First-principles data

With r2SCAN meta-GGA, we obtain for Heusler Ir2MnAl a DOS(EF) (with SOC) of 0.47 per eV per atom and a cohesive energy Ec including the spin-orbit interaction of 5.63 eV atom⁻¹.
With r2SCAN meta-GGA, we obtain for Ba3LaInO6 (R-3c) an incompressibility of 90 GPa.
With r2SCAN meta-GGA, we obtain for rhombohedral Li2TaNbO6 (R3, #146) a Pugh's ductility index (B/G) of 1.58, a speed of sound (longitudinal) of 6.17 km s⁻¹, a shear sound velocity of 3.62 km s⁻¹, a Debye sound velocity vD of 4.01 km s⁻¹, a Debye temperature (ΘD) of 545 K and a κph,min of 1.6 W m-1 K-1.
Calculations on monoclinic Ba3Au3Sn8 (C2/m, #12) with r2SCAN meta-GGA yield a Fermi-level DOS projected onto Ba 5d orbitals (per eV per Ba atom) of 0.28, a Fermi-level DOS projected onto Au 5d orbitals (per eV per Au atom) of 0.072, a Fermi-level DOS projected onto Sn 5s orbitals (per eV per Sn atom) of 0.028 and a Fermi-level DOS projected onto Sn 5p orbitals (per eV per Sn atom) of 0.32.